Simulation summary

compound  space group  theory  result  experimental value
Ba<sub>2</sub>B<sub>10</sub>O<sub>17</sub>  P-1, no. 2  LAK  formation energy per atom -2.74 eV/atom  -
H-phase Ti<sub>2</sub>CS  -  r2SCAN meta-GGA  speed of sound for longitudinal waves 9.00 km/s; transverse speed of sound 5.49 km/s  longitudinal speed of sound 8180 m/s (polycrystal), transverse speed of sound 5248 m/s, or 5.248 km/s (polycrystal)